compound  space group  system  method  result
FeGa₂Si  P6₃/mmc  -2.4% biaxial strain in the (0001) plane  PBEsol+DMFT  largest persistent d-electron local moment in the paramagnet 0.161 μB; maximum instantaneous local moment of a d shell 1.626 μB; quasiparticle mass renormalisation 1.170
YLaRu2Sn2  P4mm  -  PBEsol+DMFT  largest persistent d-electron local moment in the paramagnet 0.059 μB; maximum instantaneous local moment of a d shell 1.473 μB; quasiparticle mass renormalisation 1.068
TiW  P4/nmm  -  PBEsol+DMFT  largest persistent d-electron local moment in the paramagnet 0.248 μB; maximum instantaneous local moment of a d shell 1.636 μB; quasiparticle mass renormalisation 1.166
BaMnGe  P4/nmm  -2% biaxial strain in the (100) plane  PBEsol+DMFT  largest persistent d-electron local moment in the paramagnet 3.503 μB; maximum instantaneous local moment of a d shell 3.659 μB